{"compound": "Rb3TaSe3Te", "space_group": "Cmc21", "method": "LDA", "hole mass (harmonic mean over directions) [m_e]": 1.225}
{"compound": "intermetallic CaIrGa4", "space_group": "Pmma", "system": "(001) surface, 6.9 Å thin film", "method": "HSE06", "calculated band gap [eV]": 0.00}